{"compound": "La8SbP3Te4", "space_group": "R-3m", "system": "As_{P}, 1 in every 6 substituted", "method": "vdW-DF", "remark": "doubtful: it includes the strain energy of another functional's geometry", "substitutional energy [eV]": 0.14}